Computed values

PBEsol run on W5Al4 [P-3m1, No. 164] finished: lowest optical-branch frequency at the BZ center (negative for an imaginary mode) = -57.71 1/cm
MACE-MPA-0 (machine-learned potential) run on ZnBa3P2O [P4/mmm, No. 123] finished: lowest optical-branch frequency at the BZ center (negative for an imaginary mode) = -128.2 1/cm
MACE-MPA-0 (machine-learned potential) run on Pt2VLi [P4/mmm, No. 123] finished: lowest optical-branch frequency at the BZ center (negative for an imaginary mode) = 71.40 1/cm
PBEsol run on GaV3C [Pm-3m, No. 221] finished: lowest optical-branch frequency at the BZ center (negative for an imaginary mode) = 183.0 1/cm
HSE06 run on Rh4ZrMg2Ge [P4/mmm, No. 123] finished: lowest optical-branch frequency at the BZ center (negative for an imaginary mode) = 113.1 1/cm
HSE06 run on ZnAgPtPd [I4/mmm, No. 139] finished: lowest optical-branch frequency at the BZ center (negative for an imaginary mode) = 87.96 1/cm
MACE-MPA-0 (machine-learned potential) run on UCoSb [F-43m] finished: lowest optical-branch frequency at the BZ center (negative for an imaginary mode) = 145.8 1/cm
HSE06+D3(BJ) run on TaF3Br [C2/m, No. 12] finished: lowest optical-branch frequency at the BZ center (negative for an imaginary mode) = 40.50 1/cm
SevenNet-0 (machine-learned potential) run on Co3Cu2In [C2/m] finished: lowest optical-branch frequency at the BZ center (negative for an imaginary mode) = 106.3 1/cm
MACE-MPA-0 (machine-learned potential) run on SnInAuTe4 [I-4, No. 82] finished: lowest optical-branch frequency at the BZ center (negative for an imaginary mode) = 29.41 1/cm
PET-MAD-S 1.6+D3(BJ) (machine-learned potential) run on urea phase IV (CH4N2O), at 2 GPa finished: lowest optical-branch frequency at the BZ center (negative for an imaginary mode) = 56.16 1/cm
PBEsol run on Pd2LiCs3H4 [Amm2, No. 38] finished: lowest optical-branch frequency at the BZ center (negative for an imaginary mode) = -222.6 1/cm
PET-OMat-S (machine-learned potential) run on Mn2Rh3Bi [P-3m1] finished: lowest optical-branch frequency at the BZ center (negative for an imaginary mode) = 108.0 1/cm
PET-OMat-S (machine-learned potential) run on MgPb2NSb [P4/mmm, No. 123] finished: lowest optical-branch frequency at the BZ center (negative for an imaginary mode) = -146.4 1/cm
SevenNet-l3i5 (machine-learned potential) run on SiW2AlC2 [P63/mmc, No. 194] finished: lowest optical-branch frequency at the BZ center (negative for an imaginary mode) = -349.7 1/cm
PBEsol run on InNbTaC [P-3m1, No. 164] finished: lowest optical-branch frequency at the BZ center (negative for an imaginary mode) = 61.61 1/cm
PET-OMAD-S (machine-learned potential) run on W5Ta4Cu [P4/mmm, No. 123] finished: lowest optical-branch frequency at the BZ center (negative for an imaginary mode) = 44.01 1/cm
r2SCAN run on Cu4P2O9 [Pnma, No. 62] finished: lowest optical-branch frequency at the BZ center (negative for an imaginary mode) = 44.95 1/cm
Stillinger-Weber (force field) run on CdHgS2 [R3m, No. 160] finished: lowest optical-branch frequency at the BZ center (negative for an imaginary mode) = 74.46 1/cm
r²SCAN+D3(BJ) run on C8H18N2O4 [C2/m, No. 12], at 1.5 GPa finished: lowest optical-branch frequency at the BZ center (negative for an imaginary mode) = -73.59 1/cm
PET-OMat-S (machine-learned potential) run on In3AgNd [I4mm, No. 107] finished: lowest optical-branch frequency at the BZ center (negative for an imaginary mode) = 40.78 1/cm
r2SCAN run on AlCu2Ta [P4/mmm, No. 123] finished: lowest optical-branch frequency at the BZ center (negative for an imaginary mode) = 134.9 1/cm
SevenNet-0 (machine-learned potential) run on Cr3Te4 [R-3] finished: lowest optical-branch frequency at the BZ center (negative for an imaginary mode) = 47.74 1/cm
PET-OMat-S (machine-learned potential) run on Zr4MnPd3 [P4/mmm] finished: lowest optical-branch frequency at the BZ center (negative for an imaginary mode) = 41.14 1/cm
Stillinger-Weber (force field) run on HgCdSeTe [P3m1, No. 156] finished: lowest optical-branch frequency at the BZ center (negative for an imaginary mode) = 23.16 1/cm
PBEsol run on PtNiW2 [Pmmm, No. 47] finished: lowest optical-branch frequency at the BZ center (negative for an imaginary mode) = 88.50 1/cm
rVV10 run on C18H8N4O2 [P21/c], at 2 GPa finished: lowest optical-branch frequency at the BZ center (negative for an imaginary mode) = 37.59 1/cm
MACE-MPA-0 (machine-learned potential) run on Y3PdIn5 [P-62m] finished: lowest optical-branch frequency at the BZ center (negative for an imaginary mode) = 57.53 1/cm
r²SCAN+D3(BJ) run on CBr2Se4 [Pna21, No. 33] finished: lowest optical-branch frequency at the BZ center (negative for an imaginary mode) = 17.53 1/cm
HSE06 run on Rh3Sr4P [Pmm2, No. 25] finished: lowest optical-branch frequency at the BZ center (negative for an imaginary mode) = 26.53 1/cm
MACE-MPA-0 (machine-learned potential) run on Co4AgAl5 [P4/mmm] finished: lowest optical-branch frequency at the BZ center (negative for an imaginary mode) = 59.28 1/cm
MACE-MPA-0+D3(BJ) (machine-learned potential) run on Mg2AgAlSe4 [I-42m] finished: lowest optical-branch frequency at the BZ center (negative for an imaginary mode) = 36.46 1/cm